As_Si at the N_2O≡Si• dangling-bond site near the Si4O5N2/Si(001) interface, 1.9 Å from interface 1 on the amorphous Si4O5N2 side by HSE (remark: one site in one model; not checked against measurements) => passivation reaction energy (negative if exothermic) exchanging atoms with grey As and Si (Fermi level at mid-gap of Si) 1.87 eV
non-polar orthorhombic (Pbcn) Hf0.5Zr0.5O2 with Zn on 6.25% of the cation sites and W on 6.25% of the cation sites, stress-free, one quasi-random Hf14Zr14Zn2W2O64 cell by r2SCAN+rVV10 (remark: not checked against measurements) => minimum pseudocubic lattice parameter 4.929 Å, intermediate pseudocubic lattice constant 5.180 Å, longest pseudocubic lattice parameter 5.670 Å
non-crystalline In-Ga oxide of metal composition In:Ga = 1:5, Ga atom (neighbours O at 1.81, 1.83, 1.84 and 1.86 Å; nearest metal Ga at 3.01 Å; 2.16 Å from the defect) at interstitial H (charge +1; as a hydroxyl; nearest metals Ga at 2.2 Å, Ga at 2.5 Å, In at 2.6 Å, Ga at 2.8 Å and Ga at 3.0 Å) by HSE06 on r2SCAN geometries (remark: such values missed their lab check; a learned potential made the glass) => quadrupole interaction constant C_Q of the ⁷¹Ga nucleus -13.6 MHz, η (EFG) 0.75
the reaction CCCH2CHC(O)O* + O* → CCCH2CC(O)O* + OH* on Ir(100) by optB88-vdW//rev-vdW-DF2 (remark: the same calculation in rev-vdW-DF2 missed its lab check) => energy barrier measured from the isolated adsorbed reactants 1.29 eV